Formula, Space group, System, Method, Remark, Calculated VBM–CBM gap [eV], lab value
Y3AlO6, R3, under an applied pressure of 9 GPa, AM05, -, 4.70, -
rhombohedral BaTiO3, -, -, WC, -, 2.30, "BaTiO3 (perovskite, P4mm): band gap 3.3 eV (approximate)"
CdZrSi2O7, C2, uniaxial [100] strain of -1.5%, HSE, -, 5.53, -
W2N3I3, Pm, keeping the U2N3I3 lattice, HSE, -, 0.59, -
MgGa2Te4, Aem2, -, HSE, -, 1.74, -
ZrPd2Al, P63/mmc, -, r²SCAN, -, 0.00, "ZrPd2Al (Heusler, Fm-3m): band gap 0 eV (a metal, no gap)"
Al3Te2Se2, C2/m, -0.75% (100) biaxial strain, vdW-DF3-opt2, -, 0.00, -
Zr4VGe3, I4/mcm, -, HSE, -, 0.00, -
LaAgIn5, P4/mmm, -, GGA-PBEsol, -, 0.00, -
alpha-PbO2, -, uniaxial [100] strain of -1.6%, DFT-LDA, doubtful: it relaxed to a cell whose proportions differ from the given one's by over 8%, 0.00, "unstrained PbO2 (β, P42/mnm): optical gap 1.7 eV"
FeIr4, C2/m, -1% (001) biaxial strain, HSE, -, 0.00, -
NiCo4Ge2, R-3m, +0.75% biaxial strain in the (0001) plane, HSE, -, 0.00, -
RuNb3CrN5, Imm2, -, HSE, -, 0.00, -
Cs2MnF6, P-3m1, -1% (0001) biaxial strain, GGA-PBEsol, -, 2.48, -
SnReS4, C2/m, under an applied pressure of 6 GPa, rVV10, -, 0.00, -
C6H2F4O2, P21/c, -, DD-RSH-CAM, -, 6.57, -
Bi2O2S, Pnnm, at 4.5 GPa, HSE, -, 1.55, -
Ni5LiP, P4/mmm, uniaxial [110] strain of +4.5%, HSE, -, 0.00, -
Pt5SSe8Te, P3m1, -, HSE06+D3(BJ), -, 0.00, -
Pb4Hg2S5Se, P3m1, -, HSEsol, -, 0.95, -
InGaAlAs3, P3m1, -, PBE0, -, 1.47, -
PbTe, P63/mmc, -, WC, -, 1.03, "PbTe (cubic, Fm-3m): band gap 0.31 eV (298 K)"
ordered Zr0.75Ti0.25S2, P-43m, -, HSE, -, 1.51, -
CaMn3SiGe3O12, R-3, keeping the CaCu3SiGe3O12 lattice, PBE0, -, 4.03, -